DFT results

formula	space group	system	method	remark	result
aluminum nitride	-	defect pair of boron substituting for aluminum and a nitrogen self-interstitial, charge +2, spin 1/2, about Cs symmetry, nucleus: N with 1 B at 1.47 Å and 3 Al at 1.91 to 2.05 Å, 2.38 Å from the atom with the most spin, mean of 2 alike	DD-PBE0 on HSE06 geometries	-	isotropic ¹⁴N hyperfine coupling a 5.60 MHz; axial ¹⁴N hyperfine coupling b (A∥ = a + 2b) 1.73 MHz; quadrupole coupling eQVzz/h of ¹⁴N -1.49 MHz; net spin on the atom (in its Voronoi cell) 0.029 electrons
beta-silicon nitride	P6₃/m, No. 176	defect pair of carbon substituting for silicon and germanium substituting for silicon, charge -1, spin 1/2, about C1 symmetry, nucleus: N with 1 C at 1.44 Å and 2 Si at 1.75 to 1.76 Å, 1.44 Å from the atom with the most spin	r2SCAN on HSE06 geometries	in a test radical the isotropic part was over 25% off the all-electron value	isotropic ¹⁴N hyperfine coupling a -1.04 MHz; axial ¹⁴N hyperfine coupling b (A∥ = a + 2b) 2.64 MHz
gallium nitride	-	defect pair of germanium substituting for gallium and a vacant nitrogen site, charge +1, spin 1/2, about C3v symmetry, nucleus: N with 4 Ga at 1.94 to 1.96 Å, 4.56 Å from the atom with the most spin, mean of 6 alike	HSE06	-	isotropic ¹⁴N hyperfine coupling a 1.03 MHz; axial ¹⁴N hyperfine coupling b (A∥ = a + 2b) 0.20 MHz; quadrupole coupling eQVzz/h of ¹⁴N -0.07 MHz; net spin on the atom (in its Voronoi cell) 0.004 electrons; net p spin on the atom (in its PAW sphere) 0.002 electrons
h-boron nitride	-	defect pair of a nitrogen-on-boron antisite and a hydrogen interstitial defect, at the measured lattice, charge 0, spin 1/2, about Cs symmetry, nucleus: N with 1 H at 1.00 Å and 2 B at 1.42 Å, 2.41 Å from the atom with the most spin	r2SCAN on HSE06 geometries	in a test radical the isotropic part was over 25% off the all-electron value	isotropic ¹⁴N hyperfine coupling a 2.19 MHz; axial ¹⁴N hyperfine coupling b (A∥ = a + 2b) 1.86 MHz